Simulation summary

1. GePb₂Si₂C₄Sn [No. 1], +1% strain along the [001] axis, no transverse cell relaxation: HSE06 (remark: without LO-TO splitting) highest optical phonon frequency at Γ 734 cm-1
2. BaPt₂Li₄ [No. 139]: HSE03 (remark: without LO-TO splitting) highest optical phonon frequency at Γ 424 cm-1
3. Ga₃AlPAs₃ [No. 160]: HSE06 (remark: without LO-TO splitting) highest optical phonon frequency at Γ 387 cm-1
4. AuGaSe₂ [No. 84]: LDA (remark: without LO-TO splitting) highest optical phonon frequency at Γ 292 cm-1
5. Cd2Al2Se5 [P-3m1], on the lattice of Mg2Al2Se5: PBEsol+D3(BJ) (remark: without LO-TO splitting) highest optical phonon frequency at Γ 482 cm-1
6. TaNb₄ [No. 139]: GGA-PBEsol (remark: without LO-TO splitting) highest optical phonon frequency at Γ 214 cm-1
7. Ta₂CSe₂ [No. 166]: HSE06+D3(BJ) (remark: without LO-TO splitting) highest optical phonon frequency at Γ 625 cm-1
8. LiHfIrSi [No. 216]: GGA-PBEsol (remark: without LO-TO splitting) highest optical phonon frequency at Γ 424 cm-1
9. Ni₂AgZn [No. 225], external pressure of 16 GPa: GGA-PBEsol (remark: without LO-TO splitting) highest optical phonon frequency at Γ 283 cm-1
10. PtZnSi₄N₄ [No. 132]: r²SCAN+D3(BJ) (remark: without LO-TO splitting) highest optical phonon frequency at Γ 1349 cm-1
11. Mg₂CoSn [No. 194]: HSE12s (remark: without LO-TO splitting) highest optical phonon frequency at Γ 298 cm-1
12. A15 V₃Sn: r²SCAN (remark: without LO-TO splitting) highest optical phonon frequency at Γ 262 cm-1